Computed values

Q: What does HSE give for CdAs2 (I4_122, tetragonal) (-1.5% (110) biaxial strain)?
A: The calculated band gap is 0.98 eV.
Measurements on unstrained CdAs2 (tetragonal, I4122) find a band gap of 1.0 eV.

Q: What does HISS give for ZnBa2F6 (P-3m1, trigonal) (uniaxial strain ε = -0.75% along [0001])?
A: The calculated band gap is 9.46 eV.

Q: What does r²SCAN give for AlInSc2N4 (R-3m, rhombohedral) (under uniaxial strain of +2% in the [0001] direction, other dimensions fixed)?
A: The calculated band gap is 1.79 eV.

Q: What does LAK give for Ga4AsBi3 (I-42m)?
A: The calculated band gap is 0.00 eV.